DFT results

| Crystal | System | Functional | Remark | Oxygen-17 quadrupolar coupling C_Q [MHz] |
|---|---|---|---|---|
| amorphous InGaZnO4 (cooled at 270 K/ps) | O atom (bonded to 2 Ga and 1 Zn; 3.04 Å from the defect) at an O vacancy holding one H (charge -1; as H on metal; the missing O was bonded to 2 In and 2 Ga; nearest metals Ga at 1.8 Å, Ga at 2.3 Å, In at 2.5 Å, Zn at 3.4 Å and In at 3.5 Å) | LAK on r2SCAN geometries | such values missed their lab check; a learned potential made the glass; the structure isn't a minimum in HSE06; it may ionize in a larger cell; metals trap two of the electrons, and in HSE06 such forms are almost never as stable as charge +1; includes a lasting rearrangement of the glass | 4.80 |